Computed values

gas-phase reaction HfEt3 → HfEt2 + Et by r2SCAN-D4//PBE0-D3(BJ) (remark: not checked against measurements) → bond dissociation enthalpy at 298 K 274.7 kJ mol⁻¹
gas-phase reaction As(NMe2)3 → As(NMe2)2 + NMe2 by r2SCAN-D4//PBE0-D3(BJ) (remark: not checked against measurements) → bond dissociation enthalpy at 298 K 212.7 kJ mol⁻¹
gas-phase reaction ZnH(nPr) → ZnH + nPr by PBE0-D3(BJ) (remark: the same calculation in ωB97M-V missed its lab check) → bond dissociation enthalpy at 298 K 271.5 kJ mol⁻¹, ΔS(298 K, 1 bar) for the reaction 159 J/(mol K)
gas-phase reaction Y(dmamp)3 → Y(dmamp)2 + dmamp, dmamp: 1-dimethylamino-2-methyl-2-propoxo by ωB97M-V//PBE0-D3(BJ) (remark: not checked against measurements; the functionals disagree widely) → bond dissociation enthalpy at 298 K 552.1 kJ mol⁻¹, ΔrG (298 K, 1 bar) 484 kJ mol⁻¹, ΔrG (500 K, 1 bar) 435 kJ mol⁻¹, ΔrG (700 K, 1 bar) 387 kJ mol⁻¹
gas-phase reaction In(SiMe3)3 → In(SiMe3)2 + SiMe3 by CCSD(T)//PBE0-D3(BJ) (remark: not checked against measurements) → bond dissociation enthalpy at 298 K 253.6 kJ mol⁻¹
the gas-phase reaction ZnEt2(PMe3) → ZnEt2 + PMe3 by PBE0-D3(BJ) (remark: not checked against measurements) → bond dissociation enthalpy at 298 K 38.3 kJ mol⁻¹, ΔS(298 K, 1 bar) for the reaction 154 J/(mol K)
gas-phase reaction RhCp(CO)(PEt3) → RhCp(PEt3) + CO by CCSD(T)//PBE0-D3(BJ) (remark: not checked against measurements; a ground state's spin is unsure) → bond dissociation enthalpy at 298 K 241.4 kJ mol⁻¹
the gas-phase reaction InH2(NH2) → InH2 + NH2 by r2SCAN-D4//PBE0-D3(BJ) (remark: not checked against measurements) → bond dissociation enthalpy at 298 K 305.1 kJ mol⁻¹